Calculations on N_O in cubic double perovskite barium yttrium tantalate with r2SCAN with HSE06 band edges (remark: further charges may be stable; The perfect crystal gains by a distortion that a defect or a carrier set off in another calculation, so it is probably unstable at 0 K, and these numbers are for the undistorted form) yield an emission linewidth at 300 K for electron capture by the 0 charge state of 0.68 eV.